Q: What does RPBE//rev-vdW-DF2 give for the cleavage reaction H2O2(a) → 2 OH(a) on the CH2CHCHCH2-covered Mo(110) facet (1.8 CH2CHCHCH2 per square nanometre) (surface cell area 1.12 nm²) (remark: the layer has a lower arrangement that the search missed; a lower path, on which other bonds change too, may exist; no saddle, as the path falls straight to the products; a reactant or product has no intact minimum)?
A: The energy of the proposed path's top above the separately adsorbed products is 4.78 eV and the energy of the proposed path's top relative to the gas-phase reactant is -0.15 eV.

Q: What does rev-vdW-DF2 give for SiH3CH3* → SiH2CH3* + H* on Cl-precovered, Si-terminated NbSi2(10-12) (9.1 Cl/nm²) (surface cell area 1.53 nm²) (remark: this method missed its lab check on clean surfaces' barriers; the surface itself rearranges; the layer rearranges into a higher form than its reference, and a lower one may exist; the layer rearranges into a lower form than its reference; the layer has a lower arrangement that the search missed; the search may have missed a lower arrangement of the layer; may include a further rebuilding of the surface; the barrier may be far too high, as the top wasn't joined to the reactant; getting through the layer probably has a higher barrier; no saddle, as the path falls straight to the products)?
A: The energy of the proposed path's top above the separately adsorbed products is 0.32 eV.